Calculated properties

Crystal & Theory & Al-H distance in the transition state (breaking bond) [Å] & Magnitude of the transition state's imaginary frequency (rigid slab) [cm-1] & Zero-point correction to the forward barrier [eV] \\
\hline
decomposition of AlH(N(CH$_3$)$_3$)* into Al(N(CH$_3$)$_3$)* and H* on the Al termination of NiAl(100) & rev-vdW-DF2 & 2.83 & 422 & -0.06 \\